| Compound | Symmetry | Method | Result |
|---|---|---|---|
| Li₂MgCl₄ | Pna2₁ | r²SCAN, for one domain at 0 K | absolute value of the piezoelectric charge constant d33 along the c axis 20.1 pC/N |
| CsPbClF₂ | P3m1 | PBEsol, for one domain at 0 K | absolute value of the piezoelectric charge constant d33 along the c axis 2.7 pC/N |
| Ba2MoO5 | P4mm | r²SCAN, for one domain at 0 K | absolute value of the piezoelectric charge constant d33 along the c axis 22.6 pC/N |
| Zn(CN)₂ | P4̄3m | r²SCAN, for one domain at 0 K | absolute value of the piezoelectric charge constant d33 along the c axis 0.0 pC/N |
| ZnGaON | P3m1 | r²SCAN, for one domain at 0 K | absolute value of the piezoelectric charge constant d33 along the c axis 5.4 pC/N |
| LiAgBr₂ | Pmn2₁ | r²SCAN, for one domain at 0 K | absolute value of the piezoelectric charge constant d33 along the c axis 34.8 pC/N |
| CsNa₂Li₂Cl₅ | Amm2 | r²SCAN, for one domain at 0 K | absolute value of the piezoelectric charge constant d33 along the c axis 37.4 pC/N |
| RbOH | Cmc2₁ | r²SCAN, for one domain at 0 K | absolute value of the piezoelectric charge constant d33 along the c axis 7.5 pC/N |
| Na₃NbO₄ | Pmn2₁ | r²SCAN, for one domain at 0 K | absolute value of the piezoelectric charge constant d33 along the c axis 50.0 pC/N |
| wurtzite MgSe | P63mc | r²SCAN, for one domain at 0 K | absolute value of the piezoelectric charge constant d33 along the c axis 10.1 pC/N |
| Na₂ZnGeS₄ | C2/c | a symmetry test for piezoelectricity | absolute value of the piezoelectric charge constant d33 along the c axis 0.0 pC/N; highest piezoelectric coupling k² for thickness-longitudinal vibration 0.0 %; piezoelectric charge coefficient d33 along the direction of its maximum 0.0 pC/N; maximum longitudinal piezoelectric stress coefficient 0.00 C/m²; maximum e31,f 0.00 C/m²; piezoelectric voltage coefficient g33 along the direction of its maximum 0 mV m/N |
| Na₂O₂ | P6̄2m | r²SCAN, for one domain at 0 K | absolute value of the piezoelectric charge constant d33 along the c axis 0.0 pC/N |